Computed values

GdCuOSe [P4/nmm], (100) slab, 5.8 Å thick layer | HISS | calculated band gap 1.5 eV